Si at the Σ9 (221)[1-10] symmetric tilt boundary in body-centred cubic W, 1.11 solute atoms/nm²
functional: GGA-PBEsol
remark: the same calculation in r2SCAN missed its lab check
energy change on moving the solute from its most stable bulk W site to the most stable segregation site (negative if bound): -1.96 eV

cubic Y2O3 [Ia-3], Zn on Y's site, on the Y site with 6 O neighbours at a mean 2.28 Å, net spin 2 μB at charge +1 and 1 μB at charge 0
functional: r2SCAN meta-GGA
remark: the same atoms are lower as another defect; such energies were too low in their lab check
vertical emission energy for radiative capture of an electron by the defect in charge state +1: 3.80 eV

wurtzite AlN [P63mc], Hf on Al's site next to Mg on Al's site, charge -1, spin 1/2, about Cs symmetry, nucleus: Mg with 4 N at 2.01 to 2.07 Å, part of the defect, 3.11 Å from the atom with the most spin
functional: HSE06 hybrid DFT
²⁵Mg NQCC: 5.54 MHz
asymmetry of the EFG tensor: 0.60
spin density integrated over the atom's Voronoi cell: 0.000 electrons

alpha-Al<sub>2</sub>O<sub>3</sub>, pair made of a C substitutional on O and an Y substitutional on Al, charge +1, spin 1/2, about C1 symmetry, nucleus: Al with 5 O at 1.86 to 1.99 Å and 1 C at 2.10 Å, 2.1 Å from the atom with the most spin
functional: r²SCAN on HSE06 geometries
remark: a lower, rearranged state exists
aluminum-27 nuclear quadrupole coupling eQV_zz/h: -3.47 MHz
spin density integrated over the atom's Voronoi cell: 0.029 electrons

TaC [Fm-3m, No. 225], Ir diffusion via vacancies, substituting for Ta, as a complex with a vacant Ta site
functional: PBEsol on r²SCAN geometries
remark: not checked against measurements
solute–vacancy binding energy (positive = attractive): 0.38 eV

SiH<sub>2</sub>Cl<sub>2</sub> on Si-H- and NH-terminated β-Si<sub>3</sub>N<sub>4</sub>(0001) (6.0 and 6.0 per nm², respectively), coverage 0.67 × 10¹⁴ cm⁻², molecular state
functional: r²SCAN+rVV10
remark: not checked against measurements
adsorption energy, defined as E(adsorbate/surface) − E(surface) − E(free adsorbate): -0.41 eV

adsorbed PF on Al-terminated Ni<sub>2</sub>Al<sub>3</sub>(10-11)
functional: RPBE//rev-vdW-DF2
remark: the same calculation in rev-vdW-DF2 missed its lab check
formation energy relative to HF(g), PH<sub>3</sub>(g) and H<sub>2</sub>(g): -1.50 eV

InGaZnO4 [P2/m], N on O's site next to interstitial H, with its cations ordered, on the O site with 2 Ga + 2 Zn neighbours at a mean 2.03 Å, net spin 1 μB at charge +1 and 0 μB at charge 0, in a metastable form at charge 0
functional: HSE06 hybrid DFT
remark: one charge is never the lowest (negative U); the pair isn't bound at some charges
configuration-coordinate difference ΔQ between the q = +1 and q = 0 equilibrium geometries: 4.82 amu^½ Å
maximum displacement of any atom between the q = +1 and q = 0 geometries: 0.45 angstrom

α-cristobalite SiO2(101) with 4.9 single silanols per nm², reaction O-BF2* + H2O → O-BF(OH)* + HF (co-reactant's ligand exchange; following O-H* + BF3 → O-BF2* + HF; the grafted B is bonded to one O of the surface), 1.63 nm² cell
functional: HSE06-D3(BJ)//r²SCAN+rVV10
lowest unoccupied energy level of the product slab with respect to vacuum, without any gaseous by-product: -1.19 eV

Pca2₁ HfO<sub>2</sub>:C (3.12% anion-site substitution, 3.12% of O sites vacant for charge compensation), 0 GPa, relaxed Hf<sub>32</sub>C<sub>2</sub>O<sub>60</sub> supercell, single domain, 1-axis on the long axis, 3-axis on the polarization vector as defined from cubic fluorite
functional: HSE06 hybrid DFT
remark: not checked against measurements
e<sub>33</sub>: -1.14 C/m²
e<sub>31</sub>: -1.60 C/m²
e<sub>32</sub>: -1.05 C/m²
e<sub>15</sub>: -0.11 C/m²
e<sub>24</sub>: 0.63 C/m²

YAG (Y<sub>3</sub>Al<sub>5</sub>O<sub>12</sub>), Cr substitutional on Al, lattice site of multiplicity 16 and Wyckoff letter a, bonded to 6 O, bond lengths averaging 1.92 Å
functional: r²SCAN with HSE06 band edges
remark: a charge may not be stable; the carriers may be the host's own; this method missed its lab check
most positive stable charge: 3 e

Ge-I, pair made of substitutional Al and substitutional Al, spin-polarized, total moment 1 μB at charge state -1 and 0 μB at charge state -2
functional: HSE06 hybrid DFT
remark: the pair isn't bound at some charges
E(-1/-2) - E<sub>VBM</sub>: 0.33 eV
E<sub>CBM</sub> - E(-1/-2): 0.46 eV

SiH<sub>2</sub>Cl(ads) on Mo<sub>3</sub>Si(110) with Si termination and a precoverage of 8.9 Si/nm², slab area 1.35 × 10⁻¹⁴ cm² per cell
functional: rev-vdW-DF2
remark: this method missed its lab check on clean surfaces
formation energy relative to SiH<sub>4</sub>(g), HCl(g) and H<sub>2</sub>(g): -1.68 eV
E<sub>ads</sub> − E<sub>ads</sub>(clean surface), positive if weaker: 0.30 eV

Si<sub>3</sub>H<sub>8</sub>* → SiH<sub>3</sub>SiHSiH<sub>3</sub>* + H* on Co/Si-terminated CoSi(100) with 1.9 Cp/nm² preadsorbed, slab area 1.56 × 10⁻¹⁴ cm² per cell
functional: optB88-vdW//rev-vdW-DF2
remark: the same calculation in rev-vdW-DF2 missed its lab check on clean surfaces' barriers
reverse reaction barrier with respect to separately adsorbed products: 0.74 eV
E<sub>TS</sub> − E(gas-phase reactant): -2.50 eV

a-Ga-Zn-O (cation ratio Ga:Zn = 2:1), Zn atom (bonded to 4 O; 3.06 Å from the defect) at interstitial H (charge +1; as a hydroxyl; nearest metals Zn at 2.4 Å, Ga at 2.4 Å, Ga at 2.5 Å, Zn at 2.6 Å and Ga at 2.7 Å)
functional: r2SCAN meta-GGA
remark: not checked against measurements; a learned potential made the glass; without the cell's charged background, about 0.2 eV higher per unit of positive charge; with the core hole its sign may differ
initial-state ΔBE(Zn 1s) vs. the Zn mean in the defect-free film: -0.07 eV
initial-state zinc 1s core-electron binding energy minus that of the same atom without the defect: 0.04 eV

near-interface O interstitial in the o-Hf<sub>0.5</sub>Zr<sub>0.5</sub>O<sub>2</sub>(100)/a-SiO<sub>2</sub> stack, a-SiO<sub>2</sub>, 1.2 Å from interface 1, bonding 1 O + 1 Si (charge +2) / 1 Hf + 1 Si (charge -2)
functional: HSE06 hybrid DFT
remark: one site in one model; not converged with the cell's size; this method missed its lab check
U_eff = E(q+1) + E(q−1) − 2E(q) at q = -1: -0.78 eV

amorphous In-Ga-Zn oxide (In:Ga:Zn = 1:1:4), O atom (bonded to 2 In and 1 Ga at 1.88 to 2.24 Å), defect-free, quenched sample 5
functional: LAK on r²SCAN geometries
remark: such values missed their lab check; a learned potential made the glass; the sign means little, as η is near 1
¹⁷O quadrupole coupling C_Q (eQV_zz/h): -3.65 MHz

wurtzite GaN, pair made of a Li substitutional on Ga and a H interstitial, charge 0, spin 1/2, about Cs symmetry, nucleus: N with 3 Ga at 1.94 to 1.98 Å and 1 Li at 2.12 Å, with the most spin
functional: HSE06 hybrid DFT
¹⁴N Fermi contact hyperfine constant: 24.9 MHz
¹⁴N anisotropic hyperfine constant b (A∥ = a + 2b): 35.4 MHz
¹⁴N NQCC: 4.37 MHz
asymmetry of the EFG tensor: 0.05
spin density integrated over the atom's Voronoi cell: 0.756 electrons
s-orbital spin population in the atom's PAW sphere: 0.019 electrons

CdTe [F-43m, No. 216], under uniaxial tension along [211], all other stress components relaxed
functional: r2SCAN meta-GGA
remark: not checked against measurements
nominal tensile strain at the stress maximum: 19 %

LuPdGe [Imm2, No. 44], r2SCAN-relaxed structure, a < c < b
functional: LAK
resistivity–mean free path product for transport along a, constant-λ approximation: 14.9 ×10⁻¹⁶ Ω m²
(ρ₀λ)_b, constant mean free path: 45.5 ×10⁻¹⁶ Ω m²
c-axis ρ₀λ figure of merit in the constant-mean-free-path approximation: 38.9 ×10⁻¹⁶ Ω m²
resistivity × mean free path (constant MFP, based on direction-averaged conductivity): 26.1 ×10⁻¹⁶ Ω m²

(001)-oriented polar orthorhombic ZrO<sub>2</sub> (space group Pca2_1) between short-circuited titanium-terminated TiN(111) electrodes, 8 cation planes thick, rock-salt TiN strained to fit the film, abrupt single-domain model, polarization counted from cubic fluorite, with 1 O added for each outermost cation at its top interface, polarized toward the top interface
functional: RPBE on r²SCAN+rVV10 geometries
remark: not checked against measurements; a band edge is near the Fermi level in r2SCAN+rVV10, so carriers may spill into the film in the reference capacitor; electrons in the film probably pin an interface's barrier in the reference capacitor
top-interface CBO shift from the stoichiometric-interface value: 0.82 eV

cubic diamond (C), pair made of substitutional S and interstitial C, charge +1, spin 1/2, about C1 symmetry, nucleus: S with 5 C at 1.65 to 1.78 Å, part of the defect, 2.79 Å from the atom with the most spin
functional: PBEsol on HSE06 geometries
remark: the isotropic part lacks core polarization
³³S Fermi contact hyperfine coupling: -0.44 MHz
anisotropic ³³S hyperfine parameter b (A∥ = a + 2b): 1.05 MHz

[Zr(H<sub>3</sub>SiO<sub>4</sub>)<sub>2</sub>(H<sub>2</sub>O)<sub>6</sub>]²⁺(aq), dodecahedral, singlet, ligand bound by 2 O, protonated at O ×6; ligand, in any protonation state: silicate
functional: B3LYP-D4/C-PCM with no outer waters
shortest Zr–O(ligand) bond length: 1.998 angstrom
longest Zr–O bond to the ligand: 2.006 angstrom
minimum Zr–O(H2O) bond distance: 2.287 angstrom
longest Zr–water bond distance: 2.376 angstrom

2×1-reconstructed Si(100) slab with both atoms of every dimer singly Cl-terminated, Si atom (in Cl2Si; bonded to 2 Cl, and to Cl and Si of the surface) of reacted SiCl2 (turned into Cl3Si (with Cl from the slab, on Si)), adsorption density 0.85 nm⁻²
functional: HSE06 ΔSCF on r²SCAN+rVV10 geometries
remark: not checked against measurements; other products may be lower
ΔBE(Si 2p3/2) vs. gas-phase SiCl<sub>2</sub> (reference Si bonded to 2 Cl): -1.61 eV